Calculations on Au2In4Bi (I4mm) with PET-OMAD-S (machine-learned potential) yield a mean atomic volume of 23 Å³/atom.
Calculations on TaTiSi (P-62m) with PBEsol yield a mean atomic volume of 15 Å³/atom.